DFT results

Compound & Space group & Case & Functional & Remark & γ_surf [J m⁻²] \\
\hline
CaZrP & P4/nmm & (100) surface, 14.4 Å film & r²SCAN & - & 1.27 \\
GdCuIn & P-62m & (10-10) surface, 12.8 Å film & MACE-MPA-0 (machine-learned potential) & - & 1.14 \\
(1 1 0) Al2CS surface & I-42d, #122 & 10.6-Å-thick slab & r²SCAN & - & 1.63 \\
(1 1 0) GaMgPd2 surface & Fm-3m, #225 & 4.4-Å-thick slab & BLYP & doubtful: it includes the strain energy of another functional's geometry & 0.62 \\
(10-11) Co2FeNi2 surface & R-3m, #166 & 8.5-Å-thick slab & r²SCAN & - & 2.55 \\
(0 0 1) Ni4Sn6Y surface & I-42m, #121 & 4.6-Å-thick slab & GGA-PBEsol & - & 1.02 \\
LaNi2Al5 & Immm & (010) surface, 7.0 Å film & HSE06 & doubtful: it includes the strain energy of another functional's geometry & 1.72 \\
Ba2InO3Cl & P4/nmm & (100) surface, 8.4 Å film & vdW-DF & doubtful: it includes the strain energy of another functional's geometry & 0.74 \\